Calculations on a Zn atom (bonded to 4 O; 2.83 Å from the defect) at an O vacancy holding one H (charge +1; as H on metal; the missing O was bonded to 2 In and 2 Zn; nearest metals In at 1.9 Å, In at 2.4 Å, Zn at 2.8 Å, Zn at 2.8 Å and Zn at 3.0 Å) in a-InGaZnO4 (cooling rate 270 K/ps) with r2SCAN (remark: such values missed their lab check; a learned potential made the glass; the sign means little, as η is near 1) yield a quadrupole coupling C_Q of ⁶⁷Zn of 8.7 MHz and a field-gradient asymmetry η of 0.92.